We ran r²SCAN+rVV10 shifted to the HSE06 gap on KGaGe₂F₈ (P-1) and found that its direct absorption onset at α = 1 μm⁻¹ is 5.52 eV, its theoretical offset of the absorption onset above the band gap is 0.23 eV, its direct absorption onset at α = 10 μm⁻¹ is 5.64 eV, its direct contribution to the absorption coefficient at 589 nm is 0.00 per μm and its limiting efficiency of a 0.5-micrometre-thick solar cell based on the direct absorption spectrum is 0.0 %.

When BaHg₂ZnF₈ (P2/m) is calculated with r²SCAN shifted to the HSE06 gap, the direct absorption onset at α = 1 μm⁻¹ is 4.68 eV, the theoretical offset of the absorption onset above the band gap is 1.04 eV, the direct absorption onset at α = 10 μm⁻¹ is 5.43 eV, the direct contribution to the absorption coefficient at 589 nm is 0.00 per μm and the limiting efficiency of a 0.5-micrometre-thick solar cell based on the direct absorption spectrum is 0.0 %.

We ran r²SCAN+rVV10 shifted to the HSE06 gap on LaPrO₂Br₂ (P4mm) (remark: 4f levels left out) and found that its direct absorption onset at α = 1 μm⁻¹ is 5.92 eV, its theoretical offset of the absorption onset above the band gap is 0.59 eV, its direct absorption onset at α = 10 μm⁻¹ is 6.31 eV, its direct contribution to the absorption coefficient at 589 nm is 0.00 per μm and its limiting efficiency of a 0.5-micrometre-thick solar cell based on the direct absorption spectrum is 0.0 %.

We ran r²SCAN shifted to the HSE06 gap on Hg₂VO₃(AsO₄) (Cm) and found that its direct absorption onset at α = 1 μm⁻¹ is 3.74 eV, its theoretical offset of the absorption onset above the band gap is 0.74 eV, its direct absorption onset at α = 10 μm⁻¹ is 4.02 eV, its direct contribution to the absorption coefficient at 589 nm is 0.00 per μm and its limiting efficiency of a 0.5-micrometre-thick solar cell based on the direct absorption spectrum is 0.3 %.